DFT results

Q: What does optB88-vdW//rev-vdW-DF2 give for CH2CH2OH adsorbed on Ir(111) precovered with 2.5 Me-amd per nm² (1.61 nm² cell, Me-amd: N,N'-dimethylacetamidinate) (remark: the same calculation in rev-vdW-DF2 missed its lab check on clean surfaces)?
A: The formation energy (gas-phase references: CH4, H2O, H2) is 1.43 eV.